Calculated properties

Experimentally, ZrO2 (P21/c) has a band gap of 5.83 eV (monoclinic, direct).
Q: What does LDA give for monoclinic ZrO2 (space group P2_1/c)?
A: The computed band gap is 3.45 eV.

Task: estimate the WC result for hcp Ir (space group P63/mmc).
Answer: density of states within about 0.2 eV of the Fermi level 1.181 states/eV per atom

Q: What does PBE+D3(BJ) give for a sheet of Zr2Se3S (space group Cm) (2 layers)?
A: The cleavage energy is 0.45 J/m².

Q: What does GGA-PBEsol give for a (110)-oriented surface of L21 VCo2Sn (4.2 Å slab) (remark: doubtful)?
A: The net moment is 0.00 μB per atom.

Q: What does GGA-PBE give for a neutral antimony-site vacancy (V_Sb) in SbFeO3 (space group R3c) (periodic cell with 30 atoms) (remark: doubtful)?
A: The net spin moment of the cell is 0.487 μB and the largest spin moment on one atom is 3.997 μB.

Q: What does PET-OMat-S (machine-learned potential) give for the (100) surface of GaB2N3 (space group Imm2) (4.1 Å film)?
A: The surface energy is 1.75 J/m².

Task: estimate the r²SCAN result for the (100) surface of W5Mo2 (space group Fmmm) (6.4 Å film) (remark: doubtful).
Answer: density of states within about 0.2 eV of the Fermi level 0.749 states/eV per atom

Task: estimate the GGA-PBE result for neutral hydrogen at an interstitial site (H_i) in beta-tin Si (32-atom supercell, referenced to the pure elements) (remark: doubtful: it includes the strain energy of another functional's geometry).
Answer: defect formation energy 0.91 eV

Q: What does rev-vdW-DF2 give for a freestanding sheet of B2CSe (space group R3m) (3-layer slab)?
A: The cleavage energy is 0.44 J/m².

Q: What does r²SCAN give for zirconium at the tantalum position (Zr_Ta) in θ-TaN (space group P-6m2) (1/18 substitution)?
A: The substitution energy is -0.16 eV.

Q: What does PBE+D3(BJ) give for ordered AgCl0.6I0.4 (space group Immm)?
A: The computed band gap is 0.76 eV.

Q: What does PET-MAD-S 1.6 (machine-learned potential) give for aluminum at the tin position (Al_Sn) in ordered Sn0.25Si0.75 (space group P-4m2) (1/8 substitution)?
A: The substitution energy is -0.07 eV.